Calculated properties

With transition-state theory on r2SCAN+rVV10 (no better than guessing on published processes), we obtain for the initial uptake of RuO4 after the inhibitor ethanethiol (100 Pa; a full layer wherever it stays) on bare TiN(100) surface relative to an amorphous Si<sub>3</sub>N<sub>4</sub> surface with NH<sub>2</sub> and NH densities of 4.3 and 4.3 nm⁻² (precursor partial pressure 10 Pa) (remark: this method missed its lab check on sticking probabilities; first steps on ideal surfaces, not a film's selectivity; one patch of a glass that a learned potential made; the limits are for a further step that takes 1 s or no time; the slab has a lower form; this approach missed its lab check on selectivity; uptake on TiN(100) is rough) a lower limit of log10(uptake rate on TiN(100) / uptake rate on Si<sub>3</sub>N<sub>4</sub>) at 150 °C of 7.5, a lower limit of log10(uptake rate on TiN(100) / uptake rate on Si<sub>3</sub>N<sub>4</sub>) at 250 °C of 6.9, a lower limit of log10(uptake rate on TiN(100) / uptake rate on Si<sub>3</sub>N<sub>4</sub>) at 350 °C of 6.4, an upper estimate of the log10 relative uptake rate, TiN (100) versus Si<sub>3</sub>N<sub>4</sub>, at 150 °C of 10.4, an upper estimate of the log10 relative uptake rate, TiN (100) versus Si<sub>3</sub>N<sub>4</sub>, at 250 °C of 9.2 and an upper estimate of the log10 relative uptake rate, TiN (100) versus Si<sub>3</sub>N<sub>4</sub>, at 350 °C of 8.4.